{"compound": "a bilayer of WSiGeN4 (N-Ge-N-W-N-Si-N from the bottom) on WSiGeN4 (N-Si-N-W-N-Ge-N from the bottom) sliding from AbBcBbA BcCaCcB to AbBcBbA CaAbAaC stacking", "system": "sites lettered from the bottom, anions in capitals", "method": "rev-vdW-DF2", "remark": "not checked against measurements", "lattice constant (fixed at the lone layer's) [Å]": 2.959, "change in the electrostatic potential step (vacuum above minus below) [mV]": -162.3, "switchable 2D polarization (half the magnitude of the change in the vertical dipole per area) [pC/m]": 0.719, "peak interlayer shear stress [MPa]": 476, "2D elastic constant C11 of one layer [N/m]": 506.7, "2D elastic constant C12 of one layer [N/m]": 146.4}
{"compound": "parallel-aligned van der Waals bilayer of MgBr2 atop GaSe undergoing the AbbA BcA to AbbA CaB sliding transition", "system": "stacking order: bottom → top, anions: uppercase, in-plane lattices: strained to match", "method": "rev-vdW-DF2", "remark": "not checked against measurements", "lattice constant [Å]": 3.800, "change in the electrostatic potential step (vacuum above minus below) [mV]": 17.5, "switchable 2D polarization (half the magnitude of the change in the vertical dipole per area) [pC/m]": 0.077}
{"compound": "bilayer of GaSe-type Ga2SeTe (Se-Ga-Ga-Te from the bottom) on GaSe-type Ga2SeTe (Te-Ga-Ga-Se from the bottom) sliding from AbbA BaaB to AbbA CbbC stacking", "system": "site letters run upward through the stack, cations lowercase and anions uppercase", "method": "DFT (LDA)", "remark": "not checked against measurements", "lattice constant (fixed at the lone layer's) [Å]": 3.865, "sliding barrier (out of AbbA CbbC stacking) [meV per unit cell]": 28.48, "sliding barrier per area (out of AbbA CbbC stacking) [meV/Å²]": 2.201, "sliding barrier (out of AbbA BaaB stacking) [meV per unit cell]": 13.54, "peak interlayer shear stress (out of AbbA CbbC stacking) [MPa]": 498}
{"compound": "α-In2Se3-type AlGaSeTe2 monolayer, atomic planes Te/Al/Se/Ga/Te from bottom to top", "system": "relaxed from a polar start, tetrahedral metal below and octahedral metal above", "method": "r2SCAN+rVV10", "remark": "the polar form is unstable; another form is lower than the polar one", "lattice constant [Å]": 4.034}
{"compound": "MoS2 (6 layers) in stacking configuration AbA→BcB→CaC→AbA→CaC→BcB", "system": "site letters run upward through the stack, cations lowercase and anions uppercase", "method": "rev-vdW-DF2", "remark": "not checked against measurements", "lattice constant (fixed at the lone layer's) [Å]": 3.163, "electrostatic potential step (vacuum above minus below) [mV]": -63.5, "out-of-plane 2D polarization (positive upward) [pC/m]": -0.562}
{"compound": "bilayer of SnSSe (S-Sn-Se from the bottom) on GaSe sliding from AbbA BaC to AbbA CbA stacking", "system": "stacking order: bottom → top, anions: uppercase, in-plane lattices: strained to match", "method": "rev-vdW-DF2", "remark": "not checked against measurements", "lattice constant [Å]": 3.771, "change in the electrostatic potential step (vacuum above minus below) [mV]": -21.5, "switchable 2D polarization (half the magnitude of the change in the vertical dipole per area) [pC/m]": 0.095}
{"compound": "PtSSe on PtSe2 with the S plane at the interface (S-Pt-Se upward), sliding from AbC AbC to AbC BcA stacking", "system": "stacking order: bottom → top, anions: uppercase, in-plane lattices: strained to match", "method": "DFT (LDA)", "remark": "not checked against measurements", "lattice constant [Å]": 3.636, "change in the electrostatic potential step (vacuum above minus below) [mV]": 102.9, "switchable 2D polarization (half the magnitude of the change in the vertical dipole per area) [pC/m]": 0.456, "sliding barrier (out of AbC AbC stacking) [meV per unit cell]": 131.74, "sliding barrier per area (out of AbC AbC stacking) [meV/Å²]": 11.505, "sliding barrier (out of AbC BcA stacking) [meV per unit cell]": 3.82}
{"compound": "a bilayer of α-In2Se3-type In2Te3 (fourfold side down) on α-In2Se3-type In2Te3 (fourfold side up) sliding from AcBbA BcCaB to AcBbA CaAbC stacking", "system": "sites lettered from the bottom, anions in capitals", "method": "optB86b-vdW", "remark": "not checked against measurements; a layer's own planes slip at some shifts, so it may keep its form only by symmetry", "lattice constant (fixed at the lone layer's) [Å]": 4.336, "change in the electrostatic potential step (vacuum above minus below) [mV]": 86.5, "switchable 2D polarization (half the magnitude of the change in the vertical dipole per area) [pC/m]": 0.383}
{"compound": "bilayer of HfSSe (S-Hf-Se from the bottom) on GaSe sliding from AbbA BcA to AbbA CaB stacking", "system": "stacking order: bottom → top, anions: uppercase, in-plane lattices: strained to match", "method": "rev-vdW-DF2", "remark": "not checked against measurements", "lattice constant [Å]": 3.728, "change in the electrostatic potential step (vacuum above minus below) [mV]": 42.1, "switchable 2D polarization (half the magnitude of the change in the vertical dipole per area) [pC/m]": 0.186}
{"compound": "α-In2Se3-type In2SSe2 monolayer ordered S-In-Se-In-Se upward", "system": "relaxed from a polar start, tetrahedral metal below and octahedral metal above", "method": "r2SCAN+rVV10", "remark": "another form is lower than the polar one", "lattice constant [Å]": 3.972}
{"compound": "5-layer stack of H-MoTe2 in AbA BcB CaC BcB AbA stacking", "system": "site letters run upward through the stack, cations lowercase and anions uppercase", "method": "rev-vdW-DF2", "remark": "not checked against measurements", "lattice constant (fixed at the lone layer's) [Å]": 3.523, "electrostatic potential step (vacuum above minus below) [mV]": 0.0, "out-of-plane 2D polarization (positive upward) [pC/m]": 0.000}
{"compound": "bilayer of GaSe-type GaInSe2 (Se-Ga-In-Se from the bottom) on GaSe-type GaInSe2 (Se-In-Ga-Se from the bottom) sliding from AbbA BaaB to AbbA CbbC stacking", "system": "site letters run upward through the stack, cations lowercase and anions uppercase", "method": "optB86b-vdW", "remark": "not checked against measurements", "lattice constant (fixed at the lone layer's) [Å]": 3.893}